Computed values

DFT-r2SCAN run on amorphous Ga-Zn oxide (Ga:Zn = 1:2), O atom (bonded to 1 Ga and 3 Zn; 3.58 Å from the defect) at an O vacancy holding one H (charge +1; as H on metal; the missing O was bonded to 4 Zn; nearest metals Zn at 1.8 Å, Zn at 2.0 Å, Zn at 2.5 Å, Zn at 3.0 Å and Ga at 3.0 Å) (remark: not checked against measurements; a learned potential made the glass; without the cell's charged background, about 0.2 eV higher per unit of positive charge; with the core hole its sign may differ) finished: initial-state O 1s core-level shift (CLS) from the mean O binding energy in the defect-free film = 0.27 eV, initial-state contribution to the O 1s binding energy shift, referenced to the same atom with no defect present = -0.06 eV
r2SCAN with half a core hole run on amorphous In-Ga-Zn-O (In:Ga:Zn = 2:1:2), O atom (of a hydroxyl; neighbours Ga at 2.04 Å (which has 5 O), Ga at 2.07 Å (5 O), Zn at 2.13 Å (5 O); H at 0.974 Å; 0.97 Å from the defect) at interstitial H (charge +1; as a hydroxyl; nearest metals Ga at 2.3 Å, Zn at 2.4 Å, Ga at 2.5 Å, Ga at 2.9 Å and In at 3.3 Å) (remark: such values missed their lab check; a learned potential made the glass; includes a lasting rearrangement of the glass) finished: O K-edge absorption onset shift relative to the same atom without the defect = 2.30 eV, shift of the intensity-weighted mean energy of the O K-edge absorption vs. the same atom with the defect absent = 1.57 eV
ωB97M-V/SMD//B3LYP-D4 run on intermediate in the aqueous cleavage of the Si-Si bond of Si(SiH3)2(OH)-SiH3 (a cluster model of silicon) by water (helped by F⁻), 3 further explicit waters, etchant at 1 mol/L, direct path with no adduct; at this point: with the bond broken and a new group on the center finished: IAO atomic charge at the Si centre = 1.02 e, IAO partial charge of the leaving silicon atom = -0.27 e
ωB97X-D3(BJ) run on gaseous RuOF⁻, quintet, anion of: fluorooxoruthenium (remark: a ground state's spin is unsure) finished: Ru–O interatomic distance = 1.759 Å, Ru–F interatomic distance = 2.038 Å, angle between the Ru–F and Ru–O bonds = 180 deg
r2SCAN-D4/SMD//B3LYP-D4 with no outer waters run on aqueous conversion of [Zn(H2O)6]²⁺ (octahedral, singlet) to [Zn(H2O)5]²⁺ (trigonal bipyramidal, singlet), balanced with H2O(l) (remark: not checked against measurements) finished: standard Gibbs energy difference (products − reactants) at 25 °C = 18.5 kJ mol⁻¹
r2SCAN+rVV10 run on a-Si2N2O slab carrying 1.7 NH2, 3.4 OH and 3.4 NH per nm² of surface, etch step (*NH)2(*O)Si(OH) + HF(g) → (*NH)2(*O)SiF + H2O(g) (HF replacing OH, with a neighbouring group of the surface as the proton's relay), Si center, neighbors before reaction O (1.62 Å), O (1.66 Å), N (1.70 Å) and N (1.73 Å), scission of the 1.62 Å bond, 1.18 nm² cell (remark: not checked against measurements; its edge-sharing tetrahedra may be unusually reactive; one patch of a glass that a learned potential made; one site of one small amorphous model; the surface is metastable, as it has a lower form) finished: net energy change from isolated reactants to isolated products = -0.28 eV
r2SCAN + T-matrix and Boltzmann transport run on beta-silicon nitride, interstitial H atom, charge state +1, free-carrier scattering neglected, defect concentration 1 × 10²⁰ cm⁻³ (remark: this method missed its lab check on dopants that give free carriers; the defect's scattering is probably a little low; this method makes the pure crystal's conductivity far too high) finished: mean phonon scattering rate at 2 THz due solely to defect-induced IFC changes = 0.070 ns⁻¹, mean phonon scattering rate at 3 THz due solely to defect-induced IFC changes = 0.44 ns⁻¹, mean phonon scattering rate at 4 THz due solely to defect-induced IFC changes = 1.4 ns⁻¹, mean phonon scattering rate at 6 THz due solely to defect-induced IFC changes = 8.9 ns⁻¹, mean phonon scattering rate at 8 THz due solely to defect-induced IFC changes = 15 ns⁻¹, mean phonon scattering rate at 12 THz due solely to defect-induced IFC changes = 35 ns⁻¹
ωB97M-V/SMD//B3LYP-D4 with 12 explicit outer waters plus a DLPNO-CCSD(T) correction found without them run on reaction [AuBr2(H2O)2]⁺ + Br⁻ ⇌ [AuBr3(H2O)] + H2O in aqueous solution (remark: the same calculation in ωB97M-V/SMD missed its lab check; the method's mean absolute error on like measurements is 2.3 log units) finished: decadic logarithm of the complexation constant at 25 °C = 7.5
PBEsol + Boltzmann transport run on CaCu5-type LaCu5 (P6/mmm) (remark: the same calculation in r2SCAN missed its lab check; the phonons aren't converged) finished: electron mean free path in the a direction at 295 K, as the ρλ product over the electron-phonon resistivity = 4.54 nm, electron mean free path in the c direction at 295 K, as the ρλ product over the electron-phonon resistivity = 4.69 nm, current-weighted electron MFP along a at 295 K = 5.54 nm, current-weighted electron MFP along c at 295 K = 5.28 nm
HSE06 (partly with r2SCAN force constants) + T-matrix and Boltzmann transport run on wurtzite zinc oxide (P6_3mc, No. 186), Au incorporated on the Zn sublattice, 1E20 defects/cm3 of charge -1, Au relaxes away from the ideal site, phonon scattering by carriers not included (remark: the same calculation in r2SCAN missed its lab check on dopants that give free carriers; the defect's scattering is probably a little low; the longest shear waves are probably too slow) finished: mean phonon-defect scattering rate τ⁻¹ at a frequency of 0.5 THz = 0.099 ns⁻¹, mean phonon-defect scattering rate τ⁻¹ at a frequency of 1 THz = 2.5 ns⁻¹
r2SCAN ΔSCF on r2SCAN+rVV10 geometries run on O(2×1)/Mo(110) with threefold-hollow adsorption at θ_O = 0.5, C atom (bonded to 2 C, and to 3 Mo of the surface; one of 2 alike) of intact adsorbed 3-hexyne, adsorbed at a surface density of 0.89 × 10¹⁴ per cm² (remark: its lab check passed, but had no case like this; a bond of the surface opens) finished: E_B(C 1s) (E_F = 0, calibrated to one experimental line) = 283.57 eV
r2SCAN+rVV10//rev-vdW-DF2 run on surface dissociation step CH3CH2CHC* + * → CH3CHCHC* + H* on Al/Sc-terminated Al3Sc(111) (remark: the same calculation in rev-vdW-DF2 missed its lab check) finished: barrier height from the adsorbed reactant to the transition state = 0.67 eV
ωB97X-D3(BJ) run on gas-phase oxidative addition WCp2 + HCl → WHCp2Cl finished: Cl···H separation in the product after cleavage of this bond = 2.73 Å, MBO of the broken Cl–H bond in the product = 0.00, length of the new tungsten–chlorine bond in the reaction product = 2.45 Å, Mayer bond order (MBO) of the newly formed W–Cl bond in the product = 0.83, length of the new tungsten–hydrogen bond in the reaction product = 1.69 Å, Mayer bond order (MBO) of the newly formed W–H bond in the product = 0.88
r2SCAN+rVV10//rev-vdW-DF2 run on CH3CH2CH2 on Pt(111) (remark: the same calculation in rev-vdW-DF2 missed its lab check) finished: formation energy relative to CH4(g) and H2(g) = 1.28 eV
HSE06 ΔSCF on r2SCAN geometries run on monoclinic gallium oxide, C–C defect pair (C_{O}–C_{O}), charge +2, on the O site with 3 Ga at 1.84 to 1.94 Å, atom: Ga with 3 O at 1.80 to 1.85 Å and 1 C at 2.01 Å, 2.0 Å from the defect (remark: such values missed their lab check, which had only other elements) finished: Ga 2p binding energy shift with respect to the corresponding site in the pristine bulk = 1.05 eV, Ga 2p core-level binding energy shift relative to the average over Ga sites in the perfect crystal = 1.09 eV
PBEsol + defect scattering theory run on cobalt monosilicide (P2_13, No. 198), Rh incorporated on the Co sublattice (remark: not checked against measurements; only the initial slope, as a whole at.% may add far less; may not be converged with the cell's size) finished: residual resistivity increase per at.% of defects, dilute limit = 7.70 μΩ cm per at.%
rev-vdW-DF2 run on the reaction W(C2H5)F4* → WF4* + C2H5* on W(110) (remark: this method missed its lab check) finished: barrier height from the adsorbed reactant to the transition state = 0.25 eV
ωB97M-V//ωB97X-D3(BJ) run on the gas-phase dissociative electron attachment e⁻ + SiMe(OEt)3 → SiMe(OEt)2 + OEt⁻ (remark: not checked against measurements) finished: E_th (thermochemical, 0 K) = 3.72 eV
scalar-relativistic r2SCAN run on isolated neutral Na–Xe atom pair, lowest-energy state found, separate α and β spatial orbitals finished: net number of unpaired electrons at 1.3 Å = 1, net number of unpaired electrons at 1.4 Å = 1, net number of unpaired electrons at 1.5 Å = 1, net number of unpaired electrons at 1.6 Å = 1, net number of unpaired electrons at 1.8 Å = 1, net number of unpaired electrons at 2 Å = 1
HSE06 (partly with r2SCAN force constants) + T-matrix and Boltzmann transport run on diamond cubic silicon, interstitial N atom, +1 charge state, 1 × 10²⁰ defects per cm³, at 300 K within the relaxation time approximation, excluding scattering by free carriers (remark: the same calculation in r2SCAN missed its lab check on dopants that give free carriers; from a small supercell, whose images affect the defect strongly) finished: 50% accumulation frequency of the lattice thermal conductivity = 1.5 THz, MFP below which phonons contribute 50% of the lattice thermal conductivity = 1400 nm
B2GP-PLYP-D3(BJ)//ωB97X-D3(BJ) run on gas-phase dissociative electron attachment e⁻ + Rh(acac)3 → Rh(acac)2⁻ + acac, acac: acetylacetonato (remark: not checked against measurements) finished: E_th (thermochemical, 0 K) = 1.45 eV
rev-vdW-DF2 run on bare α-Al2O3(0001) slab, ordered monolayer of the amine C4H11N (R-NH2 → RNH2*, R = butyl), 3.41 molecules per square nanometre, with 2 in the computational cell finished: total number of gauche linkages in the tails = 0 per cell, average number of bonds anchoring the adsorbate to the surface = 1 per molecule, bond length ⟨r(N_mol–Al_surf)⟩ = 2.00 Å
r2SCAN ΔSCF run on amorphous In-Ga-Zn-O (In:Ga:Zn = 2:1:1), O atom (neighbours Zn at 1.89 Å (which has 4 O), Zn at 1.96 Å (4 O), In at 2.09 Å (5 O), Zn at 2.19 Å (5 O); 2.5 Å from the defect) at an O vacancy (charge +2; the missing O was bonded to 3 In and 1 Zn; nearest metals In at 2.1 Å, In at 2.4 Å, Zn at 2.5 Å, In at 2.8 Å and Zn at 3.1 Å) (remark: not checked against measurements; a learned potential made the glass; includes a lasting rearrangement of the glass; without the cell's charged background, about 0.2 eV higher per unit of positive charge) finished: O 1s core-level shift (CLS) from the mean O binding energy in the pristine film = -0.28 eV
rev-vdW-DF2 run on an adlayer of BH on Cu(111), 0.9 nm² cell finished: eΦ at an adsorbate coverage of 15.5 per nm² = 5.46 eV, mean Bader charge per adsorbate at 15.5 per nm² = -0.09 e, eΦ at an adsorbate coverage of 18.9 per nm² = 4.88 eV, mean Bader charge per adsorbate at 18.9 per nm² = -0.08 e